Computed values

## non-crystalline SiO<sub>2</sub> with 4.1 surface OH groups per square nanometer, reaction C5H15N2Si* + H* → CH4 + C4H12N2Si* at a full inhibitor layer of tris(dimethylamino)(methyl)silane (bound by SiMe(NMe2)3 + H* → SiC5H15N2* + C2H7N; 1.4 per nm²), 1.45 nm² supercell
transition-state theory on ωB97M-V//r²SCAN+rVV10 results
remark: r2SCAN+rVV10 missed its lab check on layers' densities and losses; one patch of a glass that a learned potential made; the slab has a lower form
Arrhenius activation energy of desorption of the gaseous product (250 °C): 0.07 eV
log10 of the rate constant of desorption of the gaseous product in s⁻¹ (250 °C): 11.6

## amorphous Si<sub>3</sub>N<sub>4</sub> film surface with NH<sub>2</sub> and NH site densities of 4.3 and 4.3 nm⁻², respectively, reaction [C2H3O2]* + Hf(MeCp)2Me2 → Me* + [C2H3O2]Hf(MeCp)2Me (Hf(MeCp)2Me2 = dimethylbis(methylcyclopentadienyl)hafnium) at a full inhibitor layer of acetic acid (bound by AcOH + NH2* → C2H3O2* + NH3; 4.3 per nm²), A = 1.16 nm², P = 10 Pa
transition-state theory on optB88-vdW//r²SCAN+rVV10 results
remark: not checked against measurements; its edge-sharing tetrahedra may be unusually reactive; one patch of a glass that a learned potential made; the slab has a lower form; with estimated vibrations
Arrhenius activation energy of desorption of the gaseous product (250 °C): 1.11 eV
log10 of the rate constant of desorption of the gaseous product in s⁻¹ (250 °C): 9.2

## non-crystalline HfO<sub>2</sub> with 6.7 surface OH groups per square nanometer, reaction O-H* + MoO2Cl2 → O-MoO2Cl* + HCl at a full inhibitor layer of trimethoxy(propyl)silane (bound by Si(nPr)(OMe)3 + H* → SiC5H13O2* + CH4O; 2.5 per nm²), less one molecule per cell,, A = 1.19 nm², P = 10 Pa
transition-state theory on r²SCAN+rVV10 results
remark: not checked against measurements; one patch of a glass that a learned potential made; the separated products may be too high; with estimated vibrations
Arrhenius activation energy of desorption of the gaseous product (400 °C): 0.38 eV
log10 of the prefactor of desorption of the gaseous product in s⁻¹ (400 °C): 15.7
log10 of the rate constant of desorption of the gaseous product in s⁻¹ (400 °C): 12.9